Simulation summary

harmonic transition-state theory on rev-vdW-DF2 gives the reaction Ru(PhEt)(chd)* → Ru(PhEt)* + chd* on Ru(10-15) precovered with 5.9 O per nm² (1.69 nm² cell, PhEt: ethylbenzene, chd: 1,3-cyclohexadiene) (remark: this method missed its lab check on clean surfaces' barriers; a bond is so stretched that an adsorbate may be little more than its pieces; the layer rearranges into a higher form than its reference, and a lower one may exist; the barrier may be far too high, as the path may not begin at the reactant's lowest pose; the search may have missed a lower arrangement of the layer; only an estimate, as no saddle converged; may be too fast, as any rise to the separated fragments isn't counted) a log10 of the forward rate constant in s⁻¹ (200 °C) of 5.1, a log10 of the forward rate constant in s⁻¹ (300 °C) of 6.8 and a log10 of the forward rate constant in s⁻¹ (400 °C) of 8.0. harmonic transition-state theory on r2SCAN+rVV10//rev-vdW-DF2 predicts that Rh(CO)$_{2}$* dissociation to Rh(CO)* and CO* on Al–Rh-terminated RhAl(110) with an adlayer of 11.9 Al atoms nm⁻² (cell cross-section 1.01 nm^2) (remark: the same calculation in rev-vdW-DF2 missed its lab check on clean surfaces' barriers; the barrier may be too high, as the path starts above the reactants' lowest state) has a log10 of the forward rate constant in s⁻¹ (200 °C) of 7.3, a log10 of the forward rate constant in s⁻¹ (300 °C) of 8.2 and a log10 of the forward rate constant in s⁻¹ (400 °C) of 8.8. harmonic transition-state theory on r2SCAN+rVV10//rev-vdW-DF2 gives the fragmentation of surface-bound Ti(C$_{6}$H$_{6}$)$_{2}$ into surface-bound Ti(C$_{6}$H$_{6}$) and C$_{6}$H$_{6}$ on the Si-terminated (021) plane of C49-type TiSi$_{2}$ (a shortest, b longest) (remark: the same calculation in rev-vdW-DF2 missed its lab check on barriers; the path may rise further; only an estimate, as no saddle converged) a log10 of the forward rate constant in s⁻¹ (200 °C) of 11.1, a log10 of the forward rate constant in s⁻¹ (300 °C) of 11.3, a log10 of the forward rate constant in s⁻¹ (400 °C) of 11.5, a log10 of the backward rate constant in s⁻¹ (300 °C, per site at unit coverages) of -8.4 and a log10 of the reaction probability per collision from the gas (300 °C) of 0.0. harmonic transition-state theory on optB88-vdW//rev-vdW-DF2 predicts that SiCl$_{4}$* → SiCl$_{3}$* + Cl* on Si-terminated RhSi(011) (MnP type, b < a < c) with 10.1 F nm⁻² preadsorbed (cell cross-section 1.58 nm^2) (remark: the same calculation in rev-vdW-DF2 missed its lab check on clean surfaces' barriers; the surface itself rearranges; the layer rearranges into a lower form than its reference; the layer has a lower arrangement that the search missed; the saddle has no imaginary mode on a rigid slab; counts from the reactant's rearranged layer; the top may be too high, as its layer is in a higher form than the reactant's; may include a further rebuilding of the surface; the saddle is mainly another motion than the bond's breaking; may be too fast, as any rise to the separated fragments isn't counted) has a log10 of the forward rate constant in s⁻¹ (200 °C) of -9.8, a log10 of the forward rate constant in s⁻¹ (300 °C) of -6.0 and a log10 of the forward rate constant in s⁻¹ (400 °C) of -3.3. harmonic transition-state theory on optB88-vdW//rev-vdW-DF2 predicts that the reaction MoH2Cp2* + O* → MoH2(cyclo[CCHCHCHCH])(Cp)* + OH* on Mo(321) precovered with 10.8 O per nm² (cell cross-section 1.67 nm^2) (remark: the same calculation in rev-vdW-DF2 missed its lab check on clean surfaces' barriers; an adsorbate's ring lies on the surface, and has nearly left its metal; an adsorbed state may be short-lived; it may split as it lands; the barrier may be far too high, as the path may not begin at the reactant's lowest pose; may be too fast, as any rise to the separated fragments isn't counted) has a log10 of the forward rate constant in s⁻¹ (200 °C, per site at unit coverages) of -7.0, a log10 of the forward rate constant in s⁻¹ (300 °C, per site at unit coverages) of -3.5 and a log10 of the forward rate constant in s⁻¹ (400 °C, per site at unit coverages) of -1.0. harmonic transition-state theory on r2SCAN+rVV10//rev-vdW-DF2 predicts that the reaction cyclo[CCHCHCHCHCHCHCH]* → CHCHCHCHCHCCHCH* on Al/Cu-terminated η2-CuAl(001) (axes b < c < a) (remark: the same calculation in rev-vdW-DF2 missed its lab check on barriers) has a log10 of the forward rate constant in s⁻¹ (200 °C) of 0.4, a log10 of the forward rate constant in s⁻¹ (300 °C) of 2.6, a log10 of the forward rate constant in s⁻¹ (400 °C) of 4.1 and a log10 of the backward rate constant in s⁻¹ (300 °C) of 3.7. harmonic transition-state theory on rev-vdW-DF2 predicts that the surface reaction SiH$_{3}$F_ads → SiH$_{3}$_ads + F_ads on Ti$_{5}$Si$_{3}$(0001), Si/Ti termination (remark: this method missed its lab check on barriers; the program warned about an electronic state; it probably has a faster way to split) has a log10 of the forward rate constant in s⁻¹ (200 °C) of 9.7, a log10 of the forward rate constant in s⁻¹ (300 °C) of 10.3, a log10 of the forward rate constant in s⁻¹ (400 °C) of 10.7, a log10 of the backward rate constant in s⁻¹ (300 °C, per site at unit coverages) of 0.9 and a log10 of the reaction probability per collision from the gas (300 °C) of 0.0. harmonic transition-state theory on rev-vdW-DF2 predicts that CHCHCCHCHCHC* dissociation into CCHCHCHC* and C$_{2}$H$_{2}$* on Pt(111) (remark: this method missed its lab check on barriers) has a log10 of the forward rate constant in s⁻¹ (200 °C) of 0.2, a log10 of the forward rate constant in s⁻¹ (300 °C) of 2.6, a log10 of the forward rate constant in s⁻¹ (400 °C) of 4.3 and a log10 of the backward rate constant in s⁻¹ (300 °C, per site at unit coverages) of 0.8. harmonic transition-state theory on optB88-vdW//rev-vdW-DF2 gives the reaction AlH3(N(CH3)3)* → AlH2(N(CH3)3)* + H* on Al-terminated γ-TiAl(110) precovered with 7.3 Br per nm² (cell cross-section 1.37 nm^2) (remark: the same calculation in rev-vdW-DF2 missed its lab check on clean surfaces' barriers; the surface itself rearranges; the layer rearranges into a lower form than its reference; an adsorbed state may be short-lived; it may split as it lands; the layer has a lower arrangement that the search missed; counts from the reactant's rearranged layer; the top may be too high, as its layer is in a higher form than the reactant's; may include a further rebuilding of the surface; may be too fast, as any rise to the separated fragments isn't counted) a log10 of the forward rate constant in s⁻¹ (200 °C) of 9.6, a log10 of the forward rate constant in s⁻¹ (300 °C) of 10.2 and a log10 of the forward rate constant in s⁻¹ (400 °C) of 10.6. harmonic transition-state theory on optB88-vdW//rev-vdW-DF2 predicts that the reaction Rh(EtCp)(chd)* → Rh(chd)* + (EtCp)* on Rh(211) (chd: 1,3-cyclohexadiene) (remark: the same calculation in rev-vdW-DF2 missed its lab check on barriers; an adsorbate's ring lies on the surface, and has nearly left its metal; DFT didn't follow the whole path; the saddle is mainly another motion than the bond's breaking) has a log10 of the forward rate constant in s⁻¹ (200 °C) of 12.5, a log10 of the forward rate constant in s⁻¹ (300 °C) of 12.6 and a log10 of the forward rate constant in s⁻¹ (400 °C) of 12.7. harmonic transition-state theory on optB88-vdW//rev-vdW-DF2 predicts that the reaction Ni(tmeda)Cl* + AlH3Cl* → NiH(tmeda)Cl* + AlH2Cl* on Al-terminated Ni2Al3(10-11) (tmeda: tetramethylethylenediamine) (remark: the same calculation in rev-vdW-DF2 missed its lab check on barriers; the barrier may be far too high, as the path may not begin at the reactant's lowest pose; only an estimate, as no saddle converged) has a log10 of the forward rate constant in s⁻¹ (200 °C, per site at unit coverages) of 7.5, a log10 of the forward rate constant in s⁻¹ (300 °C, per site at unit coverages) of 8.5, a log10 of the forward rate constant in s⁻¹ (400 °C, per site at unit coverages) of 9.2 and a log10 of the backward rate constant in s⁻¹ (300 °C, per site at unit coverages) of 7.3. harmonic transition-state theory on RPBE//rev-vdW-DF2 gives the reaction Al(CH3CH(CH2)CH3)3Cl* + Ni(tmeda)Cl* → Ni(CH3CH(CH2)CH3)(tmeda)Cl* + Al(CH3CH(CH2)CH3)2Cl* on Al-terminated NiAl(100) (tmeda: tetramethylethylenediamine) (remark: close to its periodic image, so may depend on the cell's size; only an estimate, as no saddle converged) a log10 of the forward rate constant in s⁻¹ (200 °C, per site at unit coverages) of -24.5, a log10 of the forward rate constant in s⁻¹ (300 °C, per site at unit coverages) of -18.0, a log10 of the forward rate constant in s⁻¹ (400 °C, per site at unit coverages) of -13.4 and a log10 of the backward rate constant in s⁻¹ (300 °C, per site at unit coverages) of 0.2.